First-principles data

r2SCAN meta-GGA gives V_Ni× in NiAs-type BiNi (32-atom host supercell) a mean outward shift of the defect site's first shell of neighbours of -0.012 Å and a largest shift of a host atom of 0.038 Å.

r2SCAN+rVV10 predicts that monoclinic Cu₂AgNi [P2₁/m] has a calculated band gap of 0.0 eV.

DFT (PBEsol) predicts that V_C× in rhombohedral HfTiCN [R3̄m] (32-atom supercell, elemental reference states) has a formation energy of 1.3 eV.

r2SCAN meta-GGA predicts that a 2D sheet of orthorhombic Ge₂SSe [Pmc2₁] (2L) has an electron affinity of 3.5 eV.

PBE0@PBE gives a (100) film of BaHCl (about 9 Å thick, with Sr for the outermost Ba) an ionization energy of 6.7 eV.

r2SCAN meta-GGA gives Cuᵢ× in orthorhombic Si₄C₃Ge [Pmm2] (32-atom host supercell) a largest shift of a host atom of 0.569 Å.

HSEsol predicts that trigonal SbAlSe₃ [P3m1] has a calculated widest gap near the Fermi level of 1.288 eV and a calculated gap between filled and empty levels of 1.288 eV.

WC gives a neutral O vacancy (next to 1 Ge) in MgGeFe4O8 [F-43m] (28-atom cell, from the pure elements) (remark: doubtful: it includes the strain energy of another functional's geometry) a formation energy of 3.2 eV.

DFT (PBE) gives Cl_S in trigonal HfSSe [P3m1] (substitution level 1/9) (remark: doubtful) a net spin moment of the cell of 0.000 μB and a largest spin moment on one atom of 0.000 μB.

DFT (PBE) predicts that trigonal LiSbTe₂ [P3̄m1] has a hole mass (harmonic mean over directions) of 0.276 m_e, a shear modulus (Hill average) of 18.50 GPa, a Young's modulus (Hill average) of 46.18 GPa, an elastic constant C11 of 61.78 GPa and an elastic constant C12 of 20.62 GPa.

DFT (PBEsol) gives CdZn5S3Se3 [P3m1] a shear modulus (Hill average) of 27.61 GPa, a Young's modulus (Hill average) of 72.89 GPa, an elastic constant C11 of 105.2 GPa and an elastic constant C12 of 50.55 GPa.

PET-MAD-S 1.6 (machine-learned potential) predicts that Lu_Zr in orthorhombic MoZrS₄ [Pmmn] (substitution level 1/4) (remark: doubtful: it includes the strain energy of another functional's geometry) has a substitution energy of 0.6 eV.

MACE-MPA-0 (machine-learned potential) gives the (100) surface plane of tetragonal NbTiO₄ [P4̄2₁m] (4.8 Å thick film) a surface energy of 0.8 J/m².

DFT (PBE) predicts that the (112̄0) surface plane of rhombohedral Li₂HCl [R3̄m] (5.0 Å thick film) has an electron affinity of 1.8 eV.

LAK gives Ga substituting for Zn in Mg3ZnO4 [P2/m] (1 in 4) a calculated widest gap near the Fermi level of 3.311 eV and a calculated gap between filled and empty levels of 0.000 eV.

HSE06@PBE predicts that the (112̄0) surface plane of wurtzite CdTe [P6₃mc] (14.0 Å thick film) has an electron affinity of 3.9 eV. In experiments on CdTe (cubic, F-43m), the electron affinity is 4.28 eV.

DFT (PBEsol) predicts that the (100) surface plane of monoclinic Au₄ZrHf [C2/m] (17.4 Å thick film) has a density of states within about 0.2 eV of the Fermi level of 0.775 states/eV per atom.

DFT (PBE) gives orthorhombic CuBa₂O₃ [Immm] a formation energy of -2.1 eV per atom.

r2SCAN meta-GGA gives Ir3Te5Se [Cm] a formation energy of -0.4 eV per atom.

DFT (PBEsol) gives the (110) surface plane of Heusler Co₂FeGe (8.0 Å thick film) a density of states within about 0.2 eV of the Fermi level of 0.588 states/eV per atom, a spin polarisation near the Fermi level of -16.09 % and a largest spin moment on one atom of 2.884 μB.

DFT (PBE) gives the (001) surface of rock-salt ZrN [Fm-3m] (9.2 Å film) a mean distance to the nearest neighbour of 2.217 Å, a distance between the film's outermost nuclei of 6.962 Å and a shortest distance between two atoms of 2.133 Å.

RPBE predicts that the (100) surface of ZrCuSi2 [P4/nmm] (7.4 Å film) has a work function of 4.2 eV.

rev-vdW-DF2 predicts that the (001) surface plane of neighborite (MgNaF₃) (10.7 Å thick film) (remark: doubtful: it includes the strain energy of another functional's geometry) has a surface energy of 0.7 J/m².

DFT-LDA gives Br substituting for Se in In4SeS3 [Pm] (1 in 4) (remark: doubtful: it includes the strain energy of another functional's geometry) a substitution energy of -0.3 eV.

DFT-LDA gives normal spinel Al₂MgO₄ a calculated band gap of 5.1 eV.

r2SCAN meta-GGA predicts that Bi_Te× (next to 3 Ge) in a sheet of GeBi₂Te₄ (+1% in-plane biaxial strain, 28-atom supercell) (remark: doubtful) has a net spin moment of the cell of 0.333 μB and a largest spin moment on one atom of 0.041 μB.

DFT (PBEsol) predicts that V_N× (site 1 of 3) in rhombohedral Zr₂Hf₃N₅ [R3̄m] (30-atom supercell, elemental reference states) has a formation energy of 3.5 eV.

SCAN gives monoclinic Na₃HF₂ [C2/m] (remark: doubtful: it includes the strain energy of another functional's geometry) a formation energy of -2.1 eV per atom.

PBE+U gives a 2D sheet of MnCdBr₄ (remark: doubtful) a hole mass (harmonic mean over directions) of 0.799 m_e.

DFT (PBEsol) predicts that rhombohedral NbTaNa₂S₆ [R3] has a density of 3.843 g/cm³, a mean distance to the nearest neighbour of 2.439 Å, a lattice constant a of 6.420 Å, a lattice constant c of 18.60 Å and a mean distance from Na to its 6 nearest neighbours of 2.875 Å.

PET-OMat-S (machine-learned potential) predicts that the (100) surface plane of tetragonal Al₄CuPt [I422] (9.2 Å thick film) has a surface energy of 1.2 J/m².

DFT (PBE) gives the (100) surface of Ni2GaSb [Pmn21] (7.3 Å film) a work function of 4.5 eV.